Simulation summary

β-Ga2O3 in C2/m, S on O's site next to a vacancy of Ga, on the Ga site with 4 O neighbours at a mean 1.84 Å and the O site with 4 Ga neighbours at a mean 2.01 Å, net spin 1 μB at charge +2 and 0 μB at charge +1, in a metastable form at charge +2 and +1 | HISS + one-dimensional multiphonon theory with HSE06 coupling (remark: it has rearranged away from the named sites; one charge is never the lowest (negative U); the same atoms are lower as another defect; other routes probably dominate; such values missed their lab check badly, and real capture can be far faster) | direct multiphonon capture cross-section at 300 K (electron capture at charge +2) 2.9e-18 cm²
one Pt atom adsorbed on the Mo(110) slab with an applied equibiaxial tensile strain of 1.5% | DFT-PBEsol (remark: not checked against measurements) | hopping diffusion barrier in the easiest direction 0.579 eV
bare monoclinic-phase HfO2 (001) substrate, N atom (bonded to 2 C and Hf, and to Hf of the surface; N-C 1.47 Å, N-Hf 2.29 Å, N-surface Hf 2.22 Å) of intact adsorbed HfCp(NMe2)3, coverage = 0.95/nm2 | HSE06 ΔSCF on r²SCAN+rVV10 geometries (remark: its lab check passed, but had no case like this; the surface is metastable, as it has a lower form; partly dissociated, with a bond stretched by over 18%; a bond of the surface opens) | core-level N 1s binding energy (from the vacuum level of the adsorbate-free surface, calibrated to one measured line) 403.28 eV
NH3-aided B-O hydrolysis step in the aqueous etching of borosilicate glass (cluster model B(OH)F-OSi(OH)3), 3 extra explicit H2O, [etchant] = 1 M, associative pathway | PBE0-D3(BJ)/SMD//B3LYP-D4 (remark: this method missed its lab check; in ωB97M-V/SMD it lies below a neighboring minimum, so is no barrier from that side) | Gibbs energy of the second transition state relative to the separated reactants (H transfer, 25 °C) -9.2 kJ/mol
Si2 V1 in P6222, free-standing wire, 0.61 nm across and running along [0001],, 15 atoms per unit cell, composition V5Si10, T = 300 K, transport along the wire axis | DFT-r2SCAN (remark: not checked against measurements; partly reconstructed from the ideal cut; magnetic here, unlike the bulk, perhaps spuriously; functionals differ widely on its moments; its moments gain little, and may vanish with more k-points) | ballistic conductance 1.25 G₀ | ballistic conductance per cross-sectional area 0.325 ×10¹⁵ S/m² | ratio to the bulk's ballistic conductance per area 0.808 | ratio to the bulk's conductivity (at the same constant relaxation time) 0.641 | share of the ballistic conductance in the majority spin channel 52 %
α-cristobalite SiO2(101) with 4.9 single silanols per nm², reaction Y-O-H* + GaMe3 → Y-O-GaMe2* + CH4 (next cycle's ligand exchange; following O-H* + YCp3 → O-Y(C5H5)2* + CpH and then O-Y(C5H5)2* + H2O → O-Y(C5H5)(OH)* + CpH and then O-Y(C5H5)(OH)* + H2O → O-Y(OH)2* + CpH; the grafted Y is bonded to three O and one OH of the surface), 1.63 nm² cell | RPBE//r²SCAN+rVV10 (remark: r2SCAN+rVV10 missed its lab check on barriers; a surface group had already gained or lost an atom, unlike in the equation; the starting fragment isn't quite the equation's) | activation barrier (from the adsorbed state) 1.17 eV | transition-state energy (relative to the separated reactants) 0.78 eV | reverse barrier (from the adsorbed products) 1.76 eV
Si(111):H (1 H per topmost Si), ordered monolayer of the alkene C8H7F9 (Si-H* + R-CH=CH2 → Si-CH2CH2R*, R = 1H,1H,2H,2H-perfluorohexyl), molecular coverage 2.61 nm⁻², 1 per periodic cell | optB88-vdW on rev-vdW-DF2 geometries (remark: this kind of calculation missed its lab check; such changes were mostly too negative) | change in work function on coating (the step in the vacuum level, with no band bending) 0.00 eV
Ir(111) (clean), band of the antisymmetric deformation of CH3 bonded to Ir (mixed with the antisymmetric deformation of CH3 bonded to Ga; 2 modes per cell) at the reacting site after the step GaMe3 → GaMe2* + Me*, cell area 1.0 nm² | r²SCAN+rVV10 (remark: the product may have lower forms) | share of the named motion in the band 67 %
reaction Si2H6* → 2 SiH3* on Co/Si-terminated CoSi(100) precovered with 1.3 iPr-amd per nm², 1.56 nm² cell, iPr-amd: N,N'-diisopropylacetamidinate | optB88-vdW//rev-vdW-DF2 (remark: the same calculation in rev-vdW-DF2 missed its lab check on clean surfaces' barriers; it may split as it lands; the barrier may be too high, as the path starts above the reactants' lowest state) | activation barrier from the adsorbed reactant 1.17 eV
amorphous Ga-Zn oxide (Ga:Zn = 1:2), O atom (bonded to 1 Ga and 2 Zn at 1.81 to 1.94 Å), defect-free, quenched sample 3 | LAK on r²SCAN geometries (remark: such values missed their lab check; a learned potential made the glass) | quadrupole coupling C_Q of ¹⁷O 4.39 MHz
interstitial O in amorphous In-Zn oxide (In:Zn = 1:5), at a site where it rests at charge 0 as a peroxide ion, with O bonded to In at 2.16 Å, In at 2.21 Å, and O bonded to Zn at 1.97 Å, Zn at 2.00 Å | DFT-r2SCAN (remark: a learned potential made the glass; not checked against measurements, and a related check on crystals missed; a single hole may be bound too weakly; one site in one model; includes a lasting rearrangement of the glass; a lower form of another sort isn't counted) | transition level below conduction band (0/-1) 0.69 eV | transition level below conduction band (-1/-2) 0.85 eV | transition level above valence band (0/-1) 0.17 eV | transition level above valence band (-1/-2) 0.02 eV
IrAl in Pm-3m, Br trapped at a vacancy of Al, Br next to 8 Ir and 6 Al | r²SCAN+rVV10 on rescaled r²SCAN geometries (remark: not checked against measurements; the real crystal is probably full of vacancies, unlike this ideal one; the small cell strains the interstitial, raising its energy) | binding energy of interstitial Br to the vacancy (positive if they attract, without zero-point energy) 5.56 eV | binding energy of interstitial Br to the vacancy (positive if they attract, with zero-point energy from r2SCAN) 5.59 eV
scandium at the coincidence-lattice interface of copper (111) with the (0001) face of β-phase Si3N4, one solute per 0.50 nm² of interface, lattice-matched at 9:1 surface cells with a 0° twist, mismatch strain of -0.3% and -0.3% taken up by Si3N4 | DFT-PBEsol (remark: the same calculation in r2SCAN missed its lab check; an idealized interface, with no sites tried inside the Si3N4; the conductor would break within itself first; the fracture surfaces are metastable) | Rice-Wang change in the work of separation per solute atom (negative if embrittling) (solute on the Cu fracture surface) 0.67 eV
N1 V2 in P-31m, Os diffusion by exchange with a vacancy, on the V sublattice, in a pair with one V vacancy | PBEsol on r²SCAN geometries (remark: not checked against measurements; activation energies built on it missed their lab check) | migration barrier (within the (001) plane) 3.11 eV | upper bound on the migration barrier (in all three dimensions) 4.19 eV | top of the highest hop in which the guest moves (above the lowest guest-vacancy pair) 3.11 eV
a-Al2O3 on a-InGaZn4O7, N on O's site with added H (charge +3; spin moment 1 μB; 5.8 Å into the amorphous InGaZn4O7 from the interface; nearest its centre are H at 1.7 Å, N at 1.7 Å and In at 1.7 Å) in a stack | PBEsol on HSE06 geometries (remark: atoms' shifts narrowly missed their lab check; one small model of the interface; includes a wider rearrangement of the stack; atoms move off their sites) | initial-state O 1s binding-energy shift caused by the defect (one atom 3.8 Å from the defect's centre) 0.49 eV | initial-state Zn 2p binding-energy shift caused by the defect (one atom 4.0 Å from the defect's centre) 0.24 eV | initial-state O 1s binding-energy shift caused by the defect (one atom 4.0 Å from the defect's centre) 0.67 eV | initial-state In 3d binding-energy shift caused by the defect (one atom 4.2 Å from the defect's centre) 0.46 eV | initial-state Zn 2p binding-energy shift caused by the defect (one atom 4.3 Å from the defect's centre) 0.94 eV
amorphous SiOₓ with x = 1.5 (modelled as Si44O66), one N2 molecule | r²SCAN+rVV10 (remark: not checked against measurements; the glass is a bond-switching model; in some cells the top is approximate, as no saddle converged) | barrier to permeation (highest point of the easiest path through the glass, relative to the free gas, median over 5 cells) 0.94 eV | barrier to permeation with zero-point energy (highest point of the easiest path through the glass, relative to the free gas, median over 5 cells) 0.99 eV
H interstitial near the SiO2/4H-SiC(11-20) interface, 0.1 Å inside a-SiO2 from interface 1, coordinated by 1 C (q = +1) or 2 Si (q = -1) | HISS (remark: one site in one model; its depth differs with its charge; the same calculation in HSE06 missed its lab check) | transition level above valence band of 4H-SiC (0/-1) 2.88 eV
Mg1 O1, Ga atom occupying a Mg lattice site neighboring a Li atom occupying a Mg lattice site, charge -1, spin 1/2, about C2v symmetry, nucleus: O with 1 Ga at 2.03 Å, 4 Mg at 2.07 to 2.10 Å and 1 Li at 2.21 Å, 2.03 Å from the atom with the most spin, mean of 2 alike | r²SCAN on HSE06 geometries (remark: this charge is never the stable one) | quadrupole coupling eQVzz/h of ¹⁷O -2.22 MHz | net spin on the atom (in its Voronoi cell) 0.065 electrons
polar orthorhombic (Pca21) HfO2 with La on 12.5% of the cation sites and compensating vacancies on 3.12% of the O sites, with the dopants filling adjacent cation planes in turn, normal to the polar phase's b axis, Hf28La4O62 cell at its equilibrium lattice parameters | DFT-HSE06 (remark: not checked against measurements) | mean optical permittivity 4.34
amorphous InZnO_x (In/Zn = 5/1), Zn atom (bonded to 4 O at 1.97 to 2.08 Å), no defects, quench #4 | LAK on r²SCAN geometries (remark: such values missed their lab check; a learned potential made the glass) | quadrupole coupling C_Q of ⁶⁷Zn -18.5 MHz
solid Cr(C11H10)(CO)3 (C11H10 has SMILES C1=CC2CC1c1ccccc12), molecular crystal, space group Pna21, 4 formula units per primitive cell | rev-vdW-DF2 (remark: this method missed its lab check on differences between like compounds; melting and decomposition are ignored; this method overstates metal-organics' vapor pressures, on average over tenfold; this functional's sublimation energies depend on the pseudopotentials) | log10 of the vapor pressure in Pa (25 °C) -2.9 | log10 of the vapor pressure in Pa (75 °C) -0.2 | log10 of the vapor pressure in Pa (125 °C) 1.9 | log10 of the vapor pressure in Pa (175 °C) 3.5 | sublimation temperature at a vapor pressure of 1 Torr 405 K
first transition state in the aqueous cleavage of the Si-N bond of Si(OSi(OH)3)(OH)2-NHSiH3 (a cluster model of nitride with silica on it) by F⁻ with NH4⁺, 3 further explicit waters, etchant at 1 mol/L, its parts already together, associative path; at this point: Si-F forms | ωB97M-V/SMD//B3LYP-D4 | Si-N Wiberg bond order (bond to the leaving group) 0.80 | intrinsic atomic orbital charge on the central Si 1.87 e | intrinsic atomic orbital charge on the leaving N -1.18 e | Si-F Wiberg bond order (forming bond) 0.18
thermal ALD of ScSi with consecutive ScI3, SiHCl3 and H2 exposures on Sc/Si-terminated ScSi(010), axis setting c < a < b, doses: 10 Pa for 2 s then 100 Pa for 10 s then 100 Pa for 10 s, with 5 s purges | a mean-field microkinetic model on RPBE//rev-vdW-DF2 (worse than guessing on published processes) (remark: this model missed its lab check; the model has no silicide that is richer in Si; some by-products' volatility is assumed) | lowest temperature of the ALD window (scanned from 50 to 400 °C) 375 °C | highest temperature of the ALD window (scanned from 50 to 400 °C) 400 °C
reaction Rh(cyclo[CCH2CH2CHCHCH2CH2CH])(acac)* → Rh(acac)* + cyclo[CCH2CH2CHCHCH2CH2CH]* on Rh(211), acac: acetylacetonate | harmonic transition-state theory on optB88-vdW//rev-vdW-DF2 (remark: the same calculation in rev-vdW-DF2 missed its lab check on barriers; an adsorbate's ring lies on the surface, and has nearly left its metal) | log10 of the forward rate constant in s⁻¹ (200 °C) 11.9 | log10 of the forward rate constant in s⁻¹ (300 °C) 12.1 | log10 of the forward rate constant in s⁻¹ (400 °C) 12.1